First-principles data

| Crystal | Space group | Method | Result |
|---|---|---|---|
| tetragonal PtPd4MnAs | P4/mmm, No. 123 | DFT (r2SCAN) | sizes of spin moments (with spin-orbit coupling, Mn) 4.23 μB; net spin moment (with spin-orbit coupling) 4.53 μB per formula unit |
| orthorhombic Co6Zr5Hf | Immm, No. 71 | DFT (r2SCAN) | sizes of spin moments (with spin-orbit coupling, Hf) 0.20 μB; sizes of spin moments (with spin-orbit coupling, Zr) 0.20 μB; sizes of spin moments (with spin-orbit coupling, Co) 1.48 μB; net spin moment (with spin-orbit coupling) 5.94 μB per formula unit |
| Na2PaHfSe4 | P2/m | DFT (r2SCAN) | sizes of spin moments (with spin-orbit coupling, Pa) 1.11 μB; sizes of spin moments (with spin-orbit coupling, Hf) 0.27 μB |
| orthorhombic Al2Pt5Ni | Pbam, No. 55 | DFT (r2SCAN) | sizes of spin moments (with spin-orbit coupling, Ni) 0.83 μB; net spin moment (with spin-orbit coupling) 1.22 μB per formula unit |
| tetragonal Th3Mn2N6 | I4/mmm, No. 139 | DFT (r2SCAN) | sizes of spin moments (with spin-orbit coupling, Mn) 2.66 μB |
| orthorhombic Pu2CuCsS4 | Cmcm, No. 63 | DFT (r2SCAN) | sizes of spin moments (with spin-orbit coupling, Pu) 4.53 μB; net spin moment (with spin-orbit coupling) 9.68 μB per formula unit |
| triclinic IrCe6Br10 | P-1, No. 2 | r2SCAN+U | sizes of spin moments (with spin-orbit coupling, Ce) 1.04 μB |
| triclinic WTeCl9 | P-1, No. 2 | r2SCAN+U+rVV10 | sizes of spin moments (with spin-orbit coupling, W) 0.58 μB; net spin moment (with spin-orbit coupling) 0.95 μB per formula unit |
| SrCrNpO6 | P-31c | DFT (r2SCAN) | sizes of spin moments (with spin-orbit coupling, Cr) 1.57 μB; sizes of spin moments (with spin-orbit coupling, Np) 1.00 μB; net spin moment (with spin-orbit coupling) 2.93 μB per formula unit |
| tetragonal ReRb2ClF5 | I4mm, No. 107 | DFT (r2SCAN) | sizes of spin moments (with spin-orbit coupling, Re) 1.40 μB |
| Rb2WBr2Cl4 | I4/mmm | r2SCAN+U+rVV10 | sizes of spin moments (with spin-orbit coupling, W) 1.22 μB |
| monoclinic ZrPu2Na3S6 | C2/m, No. 12 | DFT (r2SCAN) | sizes of spin moments (with spin-orbit coupling, Pu) 4.66 μB; sizes of spin moments (with spin-orbit coupling, Zr) 0.28 μB; net spin moment (with spin-orbit coupling) 10.68 μB per formula unit |
| AgCrPuO6 | P-31c | DFT (r2SCAN) | sizes of spin moments (with spin-orbit coupling, Ag) 0.24 μB; sizes of spin moments (with spin-orbit coupling, Cr) 1.82 μB; sizes of spin moments (with spin-orbit coupling, Pu) 1.48 μB; sizes of spin moments (with spin-orbit coupling, O) 0.13 μB; net spin moment (with spin-orbit coupling) 2.93 μB per formula unit |
| tetragonal Co2HfP2 | I4/mmm, No. 139 | DFT (r2SCAN) | sizes of spin moments (with spin-orbit coupling, Co) 0.75 μB |
| trigonal USrKBr6 | P-31c, No. 163 | r2SCAN+U | sizes of spin moments (with spin-orbit coupling, U) 2.68 μB; net spin moment (with spin-orbit coupling) 2.90 μB per formula unit |
| monoclinic WK2F6 | C2/m, No. 12 | r2SCAN+U | sizes of spin moments (with spin-orbit coupling, W) 0.90 μB |